Computed values

Mo incorporated on the Nb sublattice (site 1 of 5) in Nb10Ti (space group C2/m) (1 in every 30 substituted) was studied in r2SCAN+rVV10, where its substitution energy equals -0.2 eV.

The (101) facet of FeCo2 (space group I4/mcm) (6.8 Å thin film) was studied in DFT (PBEsol), where its mean distance to the nearest neighbour equals 2.285 Å, its distance between the film's outermost nuclei equals 5.673 Å and its shortest distance between two atoms equals 2.262 Å.

Within hybrid DFT (HSE06), a neutral B interstitial in RhIr3Nb4 (space group Pmmm) (32-atom simulation cell) is found to have a density of states within about 0.4 eV of the Fermi level of 0.599 states/eV per atom.

Within DFT-LDA, In2Al3P3As2 (space group Imm2) is found to have an electron effective mass of 0.11 m_e.

Within r2SCAN+rVV10, the (110) facet of AlZnCuNi (space group P4mm) (8.2 Å thin film) is found to have a work function of 4.8 eV.

Al incorporated on the Ni sublattice (14-fold site) in dinickel germanide (Ni2Ge) (space group P6_3/mmc) (doped with 25% aluminum) was studied in SCAN, where its density of states within about 0.4 eV of the Fermi level equals 0.334 states/eV per atom.

The (100) facet of ZnCd4S4Te (space group Imm2) (8.3 Å thin film) was studied in hybrid DFT (HSE06), where its mean distance to the nearest neighbour equals 2.472 Å, its distance between the film's outermost nuclei equals 7.399 Å and its shortest distance between two atoms equals 2.307 Å.

AgRuY2C (space group P4/mmm) was studied in DFT (r2SCAN), where its density of states within about 0.4 eV of the Fermi level equals 0.435 states/eV per atom.